Calculated properties

Task: estimate the RPA@r2SCAN result for InAl2BN4 (P2/m).
Answer: formation energy -0.22 eV per atom

Q: What does DFT-r2SCAN give for Ti2ZnN (R-3m)?
A: The formation energy is -1.15 eV per atom.